Computed values

Within HSE06@PBE, the (100) surface of ferruccite (NaBF4) in Cmcm (6.8 Å film) is found to have a theoretical minimum direct band gap of 10.18 eV.
I substituting for S (site 2 of 3) in a sheet of MoS3SeV (5.56% I) was studied in r²SCAN, where its DOS near EF (about ±0.4 eV) equals 0.463 states/eV per atom.
the AgBrH3N (010) surface in No. 11 (5.9 Å film) was studied in r²SCAN, where its E_vac − E_CBM equals 2.36 eV.
The (001) surface of Na3NbSe4 in I-43m (7.4 Å film) was studied in PBEsol, where its γ_surf equals 0.22 J/m^2.
Within HSE06, the (010) surface of Cd4HgS5 in Imm2 (10.3 Å film) is found to have a theoretical E_gap of 2.13 eV.
Within HSE06, the Pt7Rh2 (10-10) surface in No. 162 (8.2 Å film) is found to have a theoretical E_gap of 0.00 eV.
The (311) surface of L12 Ni3Ge in Pm-3m (4.3 Å film) was studied in WC (remark: doubtful: it includes the strain energy of another functional's geometry), where its γ_surf equals 2.45 J/m^2.
Within LDA, Li substituting for Hf in CdI2-type hafnium disulphide (1 in 9) is found to have a largest local magnetic moment (spin contribution) of 0.077 Bohr magnetons.
Within r²SCAN, Ag7AuBi2In4Sb2 in No. 8 is found to have an Au–neighbour distance averaged over the 9 closest atoms of 2.951 Å and an Ag–neighbour distance averaged over the 9 closest atoms of 2.990 Å.
Al5Ga4Zn in No. 10 was studied in PET-OMat-S (machine-learned potential), where its lowest Γ-point phonon frequency excluding acoustic modes (imaginary reported as negative) equals 11.66 cm⁻¹.
In substituting for Ge (9-fold site) in BaGe4Pd6 in No. 187 (1 in 12) was studied in r²SCAN, where its DOS near EF (about ±0.4 eV) equals 0.393 states/eV per atom.
A neutral C vacancy in C4LaN8RbSi in No. 82 (30-atom cell) was studied in optB86b-vdW, where its net spin magnetisation per cell equals 2 Bohr magnetons and its largest local magnetic moment (spin contribution) equals 0.822 Bohr magnetons.